Mo3ReSi8 (space group C2/m); r²SCAN; energy of formation: -0.4 eV per atom
ordered TlGe0.5Si0.5Te2 (space group I-42m); r2SCAN+rVV10; energy of formation: -0.2 eV per atom
La3InGa2N6 (space group Cc); r2SCAN+rVV10; energy of formation: -1.0 eV per atom
CaMgW2O8 (space group P2_1/c); HSE06; energy of formation: -2.5 eV per atom
NiPtZn2 (space group P4/mmm); r²SCAN; energy of formation: -0.4 eV per atom
CsVF6 (space group R-3); r²SCAN; energy of formation: -3.1 eV per atom
ordered Rb0.5Na0.5ScO2 (space group P6_3/mmc); HSE06; energy of formation: -2.9 eV per atom
Re2Au7Al2Si2 (space group I4/mmm); r²SCAN; energy of formation: -0.3 eV per atom
AgCu2PSe4 (space group I-42m); r²SCAN; energy of formation: -0.2 eV per atom
MgZn2Te2Se (space group P3m1); r²SCAN; energy of formation: -0.9 eV per atom
KSbS2 (space group P1); r²SCAN; energy of formation: -0.8 eV per atom
CrAl3C3 (space group P6_3/mmc); r²SCAN; energy of formation: -0.1 eV per atom
SnNbS2 (space group P6_3/mmc); r2SCAN+rVV10; energy of formation: -1.0 eV per atom
ordered inverse spinel MgGa2O4 (space group P4_122); HSE06; energy of formation: -2.2 eV per atom
Li2CaHf2N4 (space group R-3m); r2SCAN+rVV10; energy of formation: -1.6 eV per atom
Mn2Co2NiRhSn2 (space group P-4m2); r²SCAN; energy of formation: -0.3 eV per atom
Nb2CCl2 MXene (space group P-3m1); r2SCAN+rVV10; energy of formation: -1.3 eV per atom
Zr3Hg (space group Pm-3n); r²SCAN; energy of formation: -0.2 eV per atom
ScNb3O6 (space group P6_322); r²SCAN; energy of formation: -2.9 eV per atom
CuHgBe2GaTe5 (space group P2_1); r2SCAN+rVV10; energy of formation: -0.3 eV per atom
PdSiTe2 (space group I-42d); r²SCAN; energy of formation: 0.0 eV per atom
Ta3Ru4Cd2 (space group I4/mmm); r²SCAN; energy of formation: -0.3 eV per atom
CeIn5(BO3)6 (space group P-3); r²SCAN; energy of formation: -2.4 eV per atom
CdIn2Se3S (space group R-3m); r2SCAN+rVV10; energy of formation: -0.7 eV per atom
Fe2O3 (space group C2/c); r2SCAN+U; energy of formation: -1.7 eV per atom [lab value: Fe2O3 (haematite, R-3c): formation enthalpy = -824.2 kJ/mol, or -1.708 eV/atom (298.15 K)]
Ba3PtO4 (space group C2/m); HSEsol; energy of formation: -2.3 eV per atom
BaHgTe2 (space group P2_1/c); r2SCAN+rVV10; energy of formation: -1.1 eV per atom
Ta29AsN50 (space group Cm); r²SCAN; energy of formation: -1.2 eV per atom
ZrVBi (space group I4/mmm); r2SCAN+rVV10; energy of formation: -0.2 eV per atom
CuCrTi2S6 (space group P312); r²SCAN; energy of formation: -1.2 eV per atom
TiO2 (space group C2/m); r2SCAN+U; energy of formation: -3.3 eV per atom [lab value: TiO2 (phase not stated): formation enthalpy = -944.7 kJ/mol (298 K)]
As15Te2S16Br15 (space group P1); HSE06+D3; energy of formation: -0.3 eV per atom